CuTi₃PS₄ [P2/m] by r2SCAN → E_f -1.3 eV/atom
ordered W₀.₇₅Mo₀.₂₅C [Imm2] by r2SCAN → E_f -0.2 eV/atom
MgAl2S4 [Pc] by PBEsol → E_f -1.2 eV/atom
Y₂Cu₅As₅ [I4/mmm] by PBE → E_f -0.5 eV/atom
Rh₆AgGe₄ [P6̄m2] by r2SCAN → E_f -0.4 eV/atom
AgCd₃Te₄ [P4̄3m] by PBE → E_f -0.3 eV/atom
CaSn₂F₆ [P1̄] by r²SCAN+rVV10 → E_f -3.1 eV/atom
Ba(OH)Br·2H₂O [P4/nmm] by r2SCAN → E_f -1.5 eV/atom